Calculated properties

r²SCAN+rVV10 gives the reaction [C3H5O]* + Hf(NMe2)4 → NMe2* + [C3H5O]Hf(NMe2)3* (Hf(NMe2)4 = tetrakis(dimethylamido)hafnium) at a full inhibitor layer of acetone (bound by acetone → C3H5O* + ½ H2; 4.7 per nm²), less one molecule per cell, on pristine W(110) (supercell area of 1.48 nm²) (remark: an unconfirmed saddle) a QTAIM charge of the reacting W atom at the transition state of 0.07 e, a QTAIM charge of the reacting O atom at the transition state of -1.17 e, a QTAIM charge of the reacting Hf atom at the transition state of 2.43 e and a QTAIM charge of the reacting N atom at the transition state of -1.21 e.